{"formula": "Al11InSb12", "sg": "Cm", "xc": "r2SCAN", "remark": "doubtful: it includes the strain energy of another functional's geometry", "InSb–AlSb mixing energy (Cmcm endmembers as reference) [meV/atom]": 10.69}
{"formula": "ordered Al0.5In0.5Sb", "sg": "Amm2", "xc": "SOGGA", "remark": "doubtful: it includes the strain energy of another functional's geometry", "InSb–AlSb mixing energy (Cmcm endmembers as reference) [meV/atom]": 37.45}